| Crystal | Space group | Theory | Result | experiment |
|---|---|---|---|---|
| Sr<sub>3</sub>CuNb<sub>2</sub>O<sub>9</sub> | C2/m, no. 12 | r2SCAN | density 5.62 g/cm3; E<sub>hull</sub> (compound itself excluded from the hull) 15 meV atom⁻¹; cohesive energy E<sub>c</sub> 6.05 eV/atom | - |
| TlMn2S4 | P2/m | r2SCAN | density 4.63 g/cm3; E<sub>hull</sub> (compound itself excluded from the hull) 4 meV atom⁻¹; cohesive energy E<sub>c</sub> 3.66 eV/atom; density of states at the Fermi level 0.40 per eV per atom | - |
| Ruddlesden-Popper Ba<sub>2</sub>SnO<sub>4</sub> | - | r2SCAN | density 6.59 g/cm3; E<sub>hull</sub> (compound itself excluded from the hull) -31 meV atom⁻¹; cohesive energy E<sub>c</sub> 5.26 eV/atom | Ba2SnO4 (I4/mmm): density = 6.4 g/cm³ (nanostructure, experimental, nanocrystalline powder, hydrostatic in toluene) |
| SrMg<sub>5</sub>Sb<sub>4</sub> | P-3m1, no. 164 | r²SCAN+rVV10 | density 4.14 g/cm3; E<sub>hull</sub> (compound itself excluded from the hull) 8 meV atom⁻¹; cohesive energy E<sub>c</sub> 2.92 eV/atom | - |